When Al2InGaS6 [R3] (at 6 GPa) is calculated with PBEsol, the a-axis lattice constant is 6.086 angstrom, the lattice constant c is 16.31 angstrom, the mass density is 4.103 g/cm3, the mean nearest-neighbor separation is 2.356 angstrom and the mean distance d_avg of the 4 nearest atoms from the S site is 2.433 angstrom.

We ran LDA on NiSi (nickel monosilicide) [P63/mmc] (remark: doubtful: it includes the strain energy of another functional's geometry) and found that its relative energy E_rel (reference: Pnma structure) is 548.2 meV per atom.